Simulation summary

Mn2Ge (P63/mmc); PBEsol (remark: doubtful: two programs disagree under PBEsol); softest optical mode frequency at q = 0 (negative if unstable): -54.80 cm⁻¹
Cu2ZnSnS3Se (P1), +2% uniaxial strain along [010]; r2SCAN; softest optical mode frequency at q = 0 (negative if unstable): 69.41 cm⁻¹
ReRhCoSi (F-43m), in the MnRhCoSi lattice; r2SCAN; softest optical mode frequency at q = 0 (negative if unstable): 189.8 cm⁻¹
La3Bi2S (Immm); PET-OMAD-S (machine-learned potential); softest optical mode frequency at q = 0 (negative if unstable): 42.90 cm⁻¹
orthorhombic CuGeO3 (Pmma), -1% uniaxial strain along [010]; HSE06+D3(BJ) (remark: not the ground state); softest optical mode frequency at q = 0 (negative if unstable): 56.40 cm⁻¹
MgGeS2 (R-3m); PET-OMat-S (machine-learned potential); softest optical mode frequency at q = 0 (negative if unstable): 59.06 cm⁻¹
CoNi3Cu2 (P2/m); EAM (force field); softest optical mode frequency at q = 0 (negative if unstable): 114.4 cm⁻¹
WRuCoPt (Pmmm); PBEsol; softest optical mode frequency at q = 0 (negative if unstable): 67.13 cm⁻¹